Computed values

- tetragonal AgAlSe₂ in P-4m2: AFQMC cohesive energy 3.639 eV/atom
- SrC2 in C2/m: AFQMC cohesive energy 5.732 eV/atom
- cubic Au₃As in Pm-3m: AFQMC cohesive energy 2.807 eV/atom
- hexagonal CdSe: AFQMC cohesive energy 2.610 eV/atom [experimental value: cohesive energy 108.8 kcal/mol, or 2.359 eV per atom (atomization energy per formula unit)]
- rhombohedral MgB₂GeO₆ in R-3: AFQMC cohesive energy 5.956 eV/atom
- Na2SrSe2 in P-3m1: AFQMC cohesive energy 3.476 eV/atom
- triclinic MgZnHg₂O₄ in P-1: AFQMC cohesive energy 3.163 eV/atom
- tetragonal B₅N₄P in I-4: AFQMC cohesive energy 6.128 eV/atom
- orthorhombic KCuS in Cmcm: AFQMC cohesive energy 3.371 eV/atom
- tetragonal RbCl₂ in I4/mmm: AFQMC cohesive energy 2.677 eV/atom
- NiAs-type BaO in P63/mmc: AFQMC cohesive energy 5.077 eV/atom [experimental value: BaO (Fm-3m): cohesive energy 5.15 eV per atom (from formation heats)]
- rhombohedral Ba₂SeTe in R-3m: AFQMC cohesive energy 4.423 eV/atom
- cubic C in Fd-3m: AFQMC cohesive energy 7.518 eV/atom [experimental value: cohesive energy 7.37 eV per atom (diamond, approximate)]
- monoclinic CdN₂F₂ in C2/m: AFQMC cohesive energy 3.932 eV/atom
- KHBr2 in R-3m: AFQMC cohesive energy 2.575 eV/atom
- tetragonal SiBr₄ in I-42m: AFQMC cohesive energy 2.995 eV/atom